Relaxed structures from a DFT study of SiMe3Cl adsorbed on GaN(10-10), with one OH on each top Ga and one H on each top N

They can include metastable forms and reference structures, such as a clean host or a free molecule. Learned potentials proposed many of the starting structures, and made any amorphous part.

A slab (C3ClGa48H33N48O12Si), relaxed in r2SCAN+rVV10 with the first 66 atoms held:
146
Lattice="10.8451 0 0 -4.9375 9.0948 0 0 0 35" pbc="T T F"
H 3.904 1.335 5
H 6.695 2.85 5.001
H -1.358 4.366 5.001
H 1.434 5.881 5.001
H 4.227 7.397 5
H -3.826 8.913 5
O 1.875 0.175 5.474
O 4.667 1.692 5.474
O 7.458 3.207 5.474
O -0.595 4.723 5.474
O 2.197 6.238 5.474
O 4.99 7.754 5.474
H 8.355 1.286 6.27
H 0.302 2.801 6.27
H 3.094 4.317 6.27
H 5.886 5.833 6.27
H -2.167 7.349 6.27
H 0.626 8.865 6.27
Ga 1.416 0.73 7.147
Ga 4.208 2.245 7.147
Ga 7 3.761 7.147
Ga -1.053 5.277 7.147
Ga 1.739 6.793 7.147
Ga 4.531 8.308 7.147
N 8.535 0.926 7.213
N 0.482 2.442 7.213
N 3.275 3.957 7.213
N 6.067 5.473 7.213
N -1.986 6.989 7.213
N 0.806 8.505 7.213
Ga 6.812 0.773 8.089
N 3.098 0.956 8.089
Ga -1.241 2.288 8.089
N 5.89 2.471 8.09
Ga 1.551 3.804 8.089
N -2.163 3.987 8.09
Ga 4.343 5.32 8.089
N 0.629 5.503 8.089
Ga -3.71 6.836 8.089
N 3.421 7.019 8.089
Ga -0.918 8.352 8.089
N -4.632 8.535 8.089
Ga 0.002 0.001 9.917
N 7.124 0.199 9.915
Ga 2.794 1.516 9.917
N -0.929 1.715 9.915
Ga 5.586 3.032 9.918
N 1.863 3.231 9.915
Ga -2.467 4.548 9.918
N 4.656 4.747 9.915
Ga 0.325 6.064 9.917
N -3.397 6.262 9.915
Ga 3.117 7.58 9.917
N -0.605 7.778 9.915
Ga 5.424 0.001 10.837
N 1.702 0.199 10.839
Ga 8.216 1.518 10.838
N 4.494 1.715 10.839
Ga 0.163 3.033 10.837
N 7.285 3.231 10.84
Ga 2.955 4.549 10.837
N -0.767 4.746 10.839
Ga 5.747 6.064 10.838
N 2.025 6.262 10.839
Ga -2.306 7.58 10.837
N 4.817 7.778 10.839
Ga 1.396 0.758 12.671
N 8.524 0.959 12.671
Ga 4.189 2.276 12.668
N 0.464 2.471 12.67
Ga 6.984 3.792 12.673
N 3.26 3.988 12.664
Ga -1.072 5.306 12.673
N 6.055 5.505 12.67
Ga 1.719 6.823 12.671
N -2.004 7.018 12.67
Ga 4.513 8.339 12.671
N 0.791 8.535 12.665
Ga 6.82 0.759 13.583
N 3.099 0.954 13.585
Ga -1.232 2.276 13.601
N 5.89 2.472 13.588
Ga 1.558 3.793 13.582
N -2.162 3.989 13.601
Ga 4.351 5.308 13.582
N 0.628 5.505 13.595
Ga -3.7 6.821 13.598
N 3.421 7.019 13.591
Ga -0.909 8.336 13.585
N -4.633 8.534 13.595
Ga -0.008 0.018 15.42
N 7.124 0.194 15.406
Ga 2.784 1.535 15.405
N -0.93 1.716 15.44
Ga 5.576 3.049 15.41
N 1.868 3.235 15.401
Ga -2.469 4.558 15.431
N 4.66 4.749 15.405
Ga 0.317 6.075 15.424
N -3.392 6.257 15.434
Ga 3.11 7.594 15.416
N -0.604 7.773 15.411
N 1.718 0.174 16.276
N 4.509 1.685 16.278
N 7.296 3.197 16.291
Ga 2.975 4.516 16.341
N -0.743 4.711 16.306
N 2.046 6.23 16.295
N 4.833 7.749 16.293
Ga 0.499 9.067 16.344
Ga 8.217 1.482 16.361
Ga 0.195 2.998 16.375
Ga 5.758 6.035 16.358
Ga -2.291 7.562 16.358
H 1.519 0.532 17.217
H 4.31 2.028 17.223
H 7.093 3.54 17.235
H 1.851 6.568 17.243
H 4.63 8.094 17.237
H -0.946 5.038 17.256
O 8.356 0.725 18.017
O 0.608 2.324 18.018
O 3.223 3.822 18.013
O 5.891 5.326 18.031
O 0.712 8.424 18.036
O -2.038 6.992 18.068
H 1.43 2.728 18.333
H 1.478 8.851 18.449
H 3.969 4.258 18.451
H 6.625 5.687 18.544
H -1.316 7.495 18.469
H 8.844 1.277 18.639
H 0.279 6.196 19.1
H 1.181 4.664 19.219
Cl 8.646 3.788 19.416
C 0.608 5.406 19.777
H 1.297 5.87 20.492
Si -0.797 4.656 20.726
H -2.147 6.692 20.945
H 0.268 2.495 21.189
C -1.748 5.957 21.648
C -0.207 3.263 21.803
H -2.584 5.524 22.2
H -1.031 2.803 22.351
H -1.101 6.478 22.358
H 0.528 3.622 22.529

A slab (C3ClGa48H33N48O12Si), relaxed in r2SCAN+rVV10 with the first 66 atoms held:
146
Lattice="10.8451 0 0 -4.9375 9.0948 0 0 0 35" pbc="T T F"
H 3.904 1.335 5
H 6.695 2.85 5.001
H -1.358 4.366 5.001
H 1.434 5.881 5.001
H 4.227 7.397 5
H -3.826 8.913 5
O 1.875 0.175 5.474
O 4.667 1.692 5.474
O 7.458 3.207 5.474
O -0.595 4.723 5.474
O 2.197 6.238 5.474
O 4.99 7.754 5.474
H 8.355 1.286 6.27
H 0.302 2.801 6.27
H 3.094 4.317 6.27
H 5.886 5.833 6.27
H -2.167 7.349 6.27
H 0.626 8.865 6.27
Ga 1.416 0.73 7.147
Ga 4.208 2.245 7.147
Ga 7 3.761 7.147
Ga -1.053 5.277 7.147
Ga 1.739 6.793 7.147
Ga 4.531 8.308 7.147
N 8.535 0.926 7.213
N 0.482 2.442 7.213
N 3.275 3.957 7.213
N 6.067 5.473 7.213
N -1.986 6.989 7.213
N 0.806 8.505 7.213
Ga 6.812 0.773 8.089
N 3.098 0.956 8.089
Ga -1.241 2.288 8.089
N 5.89 2.471 8.09
Ga 1.551 3.804 8.089
N -2.163 3.987 8.09
Ga 4.343 5.32 8.089
N 0.629 5.503 8.089
Ga -3.71 6.836 8.089
N 3.421 7.019 8.089
Ga -0.918 8.352 8.089
N -4.632 8.535 8.089
Ga 0.002 0.001 9.917
N 7.124 0.199 9.915
Ga 2.794 1.516 9.917
N -0.929 1.715 9.915
Ga 5.586 3.032 9.918
N 1.863 3.231 9.915
Ga -2.467 4.548 9.918
N 4.656 4.747 9.915
Ga 0.325 6.064 9.917
N -3.397 6.262 9.915
Ga 3.117 7.58 9.917
N -0.605 7.778 9.915
Ga 5.424 0.001 10.837
N 1.702 0.199 10.839
Ga 8.216 1.518 10.838
N 4.494 1.715 10.839
Ga 0.163 3.033 10.837
N 7.285 3.231 10.84
Ga 2.955 4.549 10.837
N -0.767 4.746 10.839
Ga 5.747 6.064 10.838
N 2.025 6.262 10.839
Ga -2.306 7.58 10.837
N 4.817 7.778 10.839
Ga 1.395 0.758 12.67
N 8.524 0.959 12.671
Ga 4.189 2.276 12.668
N 0.464 2.471 12.67
Ga 6.983 3.792 12.673
N 3.26 3.989 12.664
Ga -1.073 5.306 12.673
N 6.055 5.505 12.67
Ga 1.719 6.823 12.67
N -2.005 7.018 12.67
Ga 4.513 8.339 12.671
N 0.791 8.535 12.665
Ga 6.82 0.759 13.583
N 3.099 0.955 13.584
Ga -1.233 2.276 13.6
N 5.89 2.472 13.588
Ga 1.558 3.793 13.581
N -2.163 3.989 13.601
Ga 4.351 5.308 13.582
N 0.627 5.505 13.594
Ga -3.701 6.821 13.598
N 3.42 7.019 13.59
Ga -0.91 8.337 13.584
N -4.633 8.534 13.595
Ga -0.009 0.019 15.419
N 7.124 0.195 15.406
Ga 2.783 1.535 15.405
N -0.931 1.717 15.438
Ga 5.575 3.049 15.411
N 1.868 3.235 15.401
Ga -2.47 4.558 15.431
N 4.659 4.748 15.406
Ga 0.316 6.076 15.422
N -3.393 6.257 15.435
Ga 3.109 7.594 15.414
N -0.604 7.773 15.409
N 1.717 0.174 16.275
N 4.508 1.685 16.279
N 7.296 3.197 16.291
Ga 2.974 4.517 16.342
N -0.743 4.711 16.305
N 2.046 6.231 16.293
N 4.832 7.75 16.292
Ga 0.498 9.068 16.343
Ga 8.217 1.483 16.36
Ga 0.194 2.998 16.373
Ga 5.756 6.036 16.359
Ga -2.291 7.563 16.356
H 1.518 0.533 17.216
H 4.308 2.028 17.224
H 7.093 3.539 17.236
H 1.85 6.569 17.241
H 4.628 8.096 17.236
H -0.944 5.038 17.255
O 8.358 0.724 18.015
O 0.599 2.319 18.014
O 3.214 3.821 18.014
O 5.883 5.328 18.032
O 0.71 8.419 18.034
O -2.022 6.999 18.066
H 1.416 2.727 18.339
H 3.957 4.257 18.457
H 6.616 5.685 18.549
H -1.29 7.502 18.45
H 1.473 8.846 18.451
H 8.867 1.264 18.631
H 0.282 6.169 19.071
H 1.153 4.637 19.317
Cl 8.632 3.789 19.427
C 0.574 5.42 19.809
H 1.242 5.92 20.519
Si -0.878 4.745 20.744
H -2.241 6.786 20.788
H 0.157 2.615 21.407
C -1.864 6.098 21.547
C -0.345 3.426 21.94
H -2.716 5.695 22.097
H -1.244 6.664 22.246
H -1.196 3.006 22.478
H 0.355 3.834 22.674

A slab (C3ClGa48H33N48O12Si), relaxed in r2SCAN+rVV10 with the first 66 atoms held:
146
Lattice="10.8451 0 0 -4.9375 9.0948 0 0 0 35" pbc="T T F"
H 3.904 1.335 5
H 6.695 2.85 5.001
H -1.358 4.366 5.001
H 1.434 5.881 5.001
H 4.227 7.397 5
H -3.826 8.913 5
O 1.875 0.175 5.474
O 4.667 1.692 5.474
O 7.458 3.207 5.474
O -0.595 4.723 5.474
O 2.197 6.238 5.474
O 4.99 7.754 5.474
H 8.355 1.286 6.27
H 0.302 2.801 6.27
H 3.094 4.317 6.27
H 5.886 5.833 6.27
H -2.167 7.349 6.27
H 0.626 8.865 6.27
Ga 1.416 0.73 7.147
Ga 4.208 2.245 7.147
Ga 7 3.761 7.147
Ga -1.053 5.277 7.147
Ga 1.739 6.793 7.147
Ga 4.531 8.308 7.147
N 8.535 0.926 7.213
N 0.482 2.442 7.213
N 3.275 3.957 7.213
N 6.067 5.473 7.213
N -1.986 6.989 7.213
N 0.806 8.505 7.213
Ga 6.812 0.773 8.089
N 3.098 0.956 8.089
Ga -1.241 2.288 8.089
N 5.89 2.471 8.09
Ga 1.551 3.804 8.089
N -2.163 3.987 8.09
Ga 4.343 5.32 8.089
N 0.629 5.503 8.089
Ga -3.71 6.836 8.089
N 3.421 7.019 8.089
Ga -0.918 8.352 8.089
N -4.632 8.535 8.089
Ga 0.002 0.001 9.917
N 7.124 0.199 9.915
Ga 2.794 1.516 9.917
N -0.929 1.715 9.915
Ga 5.586 3.032 9.918
N 1.863 3.231 9.915
Ga -2.467 4.548 9.918
N 4.656 4.747 9.915
Ga 0.325 6.064 9.917
N -3.397 6.262 9.915
Ga 3.117 7.58 9.917
N -0.605 7.778 9.915
Ga 5.424 0.001 10.837
N 1.702 0.199 10.839
Ga 8.216 1.518 10.838
N 4.494 1.715 10.839
Ga 0.163 3.033 10.837
N 7.285 3.231 10.84
Ga 2.955 4.549 10.837
N -0.767 4.746 10.839
Ga 5.747 6.064 10.838
N 2.025 6.262 10.839
Ga -2.306 7.58 10.837
N 4.817 7.778 10.839
Ga 1.4 0.76 12.673
N 8.52 0.955 12.662
Ga 4.188 2.277 12.675
N 0.47 2.472 12.665
Ga 6.981 3.791 12.674
N 3.26 3.99 12.677
Ga -1.074 5.307 12.668
N 6.048 5.501 12.675
Ga 1.722 6.821 12.669
N -2.001 7.021 12.666
Ga 4.515 8.337 12.668
N 0.789 8.534 12.665
Ga 6.816 0.764 13.577
N 3.097 0.962 13.606
Ga -1.235 2.276 13.579
N 5.885 2.478 13.599
Ga 1.555 3.787 13.59
N -2.163 3.99 13.592
Ga 4.356 5.301 13.606
N 0.627 5.501 13.588
Ga -3.7 6.821 13.586
N 3.427 7.012 13.584
Ga -0.912 8.342 13.585
N -4.628 8.533 13.587
Ga -0.004 0.015 15.41
N 7.122 0.197 15.39
Ga 2.793 1.531 15.44
N -0.923 1.709 15.392
Ga 5.593 3.034 15.44
N 1.86 3.226 15.431
Ga -2.473 4.561 15.423
Ga 0.306 6.085 15.406
N -3.394 6.26 15.41
Ga 3.113 7.607 15.397
N -0.61 7.782 15.412
N 4.656 4.736 15.466
N 1.716 0.169 16.299
Ga 8.238 1.469 16.334
N 4.517 1.68 16.312
N 7.328 3.185 16.275
Ga 2.936 4.554 16.335
N -0.744 4.72 16.292
N 2.032 6.258 16.255
Ga -2.292 7.553 16.349
N 4.831 7.75 16.274
Ga 0.514 9.061 16.347
Ga 0.158 2.994 16.359
Ga 5.771 6.053 16.375
H 1.5 0.501 17.245
H -0.947 5.067 17.235
H 1.839 6.595 17.204
H 4.62 8.106 17.214
H 4.421 1.99 17.285
H 7.135 3.403 17.259
O 8.459 0.707 17.972
O 0.231 2.233 18.014
O -2.072 6.856 18.022
O 0.78 8.358 18.005
O 6.132 5.578 18.095
H 6.968 5.98 18.385
H 1.527 8.801 18.434
H 9.141 1.177 18.472
Cl 2.949 4.072 18.476
H -1.378 7.306 18.522
H 0.826 2.708 18.606
H 5.924 3.998 18.709
O 6.002 3.026 18.858
H 4.54 0.503 19.795
H 3.419 1.8 20.243
H 7.565 0.815 20.438
Si 5.782 2.542 20.436
C 4.368 1.324 20.496
H 8.198 2.378 20.949
C 7.34 1.706 21.028
H 4.529 4.57 21.113
H 6.251 4.757 21.443
H 4.27 0.89 21.495
C 5.419 4.049 21.472
H 7.249 1.403 22.074
H 5.252 3.778 22.518

A slab (C3ClGa48H33N48O12Si), relaxed in r2SCAN+rVV10 with the first 66 atoms held:
146
Lattice="10.8451 0 0 -4.9375 9.0948 0 0 0 35" pbc="T T F"
H 3.904 1.335 5
H 6.695 2.85 5.001
H -1.358 4.366 5.001
H 1.434 5.881 5.001
H 4.227 7.397 5
H -3.826 8.913 5
O 1.875 0.175 5.474
O 4.667 1.692 5.474
O 7.458 3.207 5.474
O -0.595 4.723 5.474
O 2.197 6.238 5.474
O 4.99 7.754 5.474
H 8.355 1.286 6.27
H 0.302 2.801 6.27
H 3.094 4.317 6.27
H 5.886 5.833 6.27
H -2.167 7.349 6.27
H 0.626 8.865 6.27
Ga 1.416 0.73 7.147
Ga 4.208 2.245 7.147
Ga 7 3.761 7.147
Ga -1.053 5.277 7.147
Ga 1.739 6.793 7.147
Ga 4.531 8.308 7.147
N 8.535 0.926 7.213
N 0.482 2.442 7.213
N 3.275 3.957 7.213
N 6.067 5.473 7.213
N -1.986 6.989 7.213
N 0.806 8.505 7.213
Ga 6.812 0.773 8.089
N 3.098 0.956 8.089
Ga -1.241 2.288 8.089
N 5.89 2.471 8.09
Ga 1.551 3.804 8.089
N -2.163 3.987 8.09
Ga 4.343 5.32 8.089
N 0.629 5.503 8.089
Ga -3.71 6.836 8.089
N 3.421 7.019 8.089
Ga -0.918 8.352 8.089
N -4.632 8.535 8.089
Ga 0.002 0.001 9.917
N 7.124 0.199 9.915
Ga 2.794 1.516 9.917
N -0.929 1.715 9.915
Ga 5.586 3.032 9.918
N 1.863 3.231 9.915
Ga -2.467 4.548 9.918
N 4.656 4.747 9.915
Ga 0.325 6.064 9.917
N -3.397 6.262 9.915
Ga 3.117 7.58 9.917
N -0.605 7.778 9.915
Ga 5.424 0.001 10.837
N 1.702 0.199 10.839
Ga 8.216 1.518 10.838
N 4.494 1.715 10.839
Ga 0.163 3.033 10.837
N 7.285 3.231 10.84
Ga 2.955 4.549 10.837
N -0.767 4.746 10.839
Ga 5.747 6.064 10.838
N 2.025 6.262 10.839
Ga -2.306 7.58 10.837
N 4.817 7.778 10.839
Ga 1.397 0.76 12.669
N 8.516 0.953 12.673
Ga 4.19 2.274 12.671
N 0.469 2.473 12.664
Ga 6.982 3.79 12.67
N 3.26 3.988 12.666
Ga -1.068 5.308 12.671
N 6.048 5.501 12.666
Ga 1.721 6.824 12.674
N -1.997 7.02 12.664
Ga 4.513 8.338 12.673
N 0.793 8.538 12.677
Ga 6.824 0.755 13.606
N 3.098 0.954 13.591
Ga -1.23 2.273 13.583
N 5.893 2.467 13.589
Ga 1.557 3.794 13.583
N -2.158 3.985 13.583
Ga 4.346 5.31 13.588
N 0.629 5.509 13.603
Ga -3.703 6.825 13.575
N 3.417 7.024 13.599
Ga -0.911 8.336 13.589
N -4.631 8.539 13.59
Ga -0.004 0.013 15.422
Ga 2.776 1.537 15.411
N -0.925 1.712 15.406
Ga 5.579 3.058 15.406
N 1.86 3.233 15.406
Ga -2.471 4.565 15.405
N 4.648 4.742 15.413
Ga 0.324 6.079 15.436
N -3.386 6.259 15.384
Ga 3.126 7.586 15.436
N -0.604 7.777 15.429
N 7.126 0.193 15.463
Ga 5.412 0.002 16.345
N 1.725 0.17 16.294
N 4.501 1.707 16.273
Ga 0.178 3.003 16.346
N 7.3 3.208 16.27
N -0.75 4.714 16.293
Ga 5.777 6.02 16.337
N 2.048 6.234 16.309
N 4.86 7.732 16.271
Ga 8.241 1.513 16.368
Ga 2.967 4.515 16.356
Ga -2.307 7.543 16.351
H 1.52 0.513 17.239
H 4.308 2.039 17.223
H 7.097 3.565 17.212
H -0.964 5.046 17.239
H 1.934 6.542 17.28
H 4.667 7.941 17.26
O 0.402 2.313 18.02
O 3.094 3.781 18.017
O 6.102 5.317 17.98
O -2.205 6.779 18.006
O 8.59 1.069 18.097
H 9.44 1.451 18.374
H 6.879 5.755 18.36
H 1.143 2.747 18.468
Cl 0.554 8.566 18.472
H 3.671 4.276 18.611
H -1.613 7.256 18.599
H 3.458 8.558 18.674
O 3.638 7.609 18.884
H 6.671 7.644 19.649
H 0.115 0.128 20.106
H 4.967 5.101 20.146
Si 4.305 7.462 20.403
C 6.039 8.162 20.376
H 3.294 5.234 20.742
C 4.303 5.649 20.819
H 8.139 0.387 21.3
H -4.321 8.081 21.352
H 2.241 8.044 21.642
C 3.261 8.433 21.604
H 4.649 5.477 21.841
H 3.672 8.403 22.616
